Calculated properties

[LDA+U] Ag1 Dy1 Te2 (P4̄2₁m), (001) surface, 4.7-Å-thick slab: largest on-site spin moment = 4.958 μ_B
[HSE06] B-V2O5 (C2/c), C substituting for O (site 1 of 3), 10% C (remark: doubtful): largest on-site spin moment = 0.882 μ_B
[r²SCAN] O5 Ti1 V2 (Cmcm): largest on-site spin moment = 1.579 μ_B
[r²SCAN+rVV10] Zn2MnPN4 (Fmm2): largest on-site spin moment = 3.451 μ_B
[r²SCAN] Mn1 O3 Zr1 (R3c): largest on-site spin moment = 4.465 μ_B
[v2-sregTM] ScAlO₃ perovskite, tantalum replacing aluminum, 1 out of 8 (remark: doubtful: differences from other cells or methods may come from unequal k-meshes, smearings or other settings): largest on-site spin moment = 0.947 μ_B
[r²SCAN] Pt1 Se6 Sn1 V1 (Cm), ultrathin sheet, 2L: largest on-site spin moment = 1.365 μ_B
[PBEsol] MnCo4Ga3 (R-3m): largest on-site spin moment = 2.912 μ_B
[DD-r²SCANH] rhombohedral double perovskite Ba₂BiTaO₆, palladium replacing bismuth, 1 out of 4: largest on-site spin moment = 1.585 μ_B
[PBEsol] Cr9 Li1 Si17 (C2) (remark: doubtful): largest on-site spin moment = 0.050 μ_B
[HSE06] CuNiO2 (C2/m), (100) surface, 4.8 Å film (remark: doubtful): largest on-site spin moment = 1.649 μ_B
[HSE06] Ba2 O2 Ru1 Se2 (C2/m): largest on-site spin moment = 1.311 μ_B